{"compound": "IrPd2NiGe2", "space_group": "P-4m2", "method": "DFT-PBE", "ΔE_f [eV atom⁻¹]": -0.39}
{"compound": "Heusler VMn2Al", "method": "DFT-PBE", "remark": "doubtful", "magnetic moment [μB/atom]": 0.50, "experiment": "saturation moment per atom 0.455 μB (L2_1)"}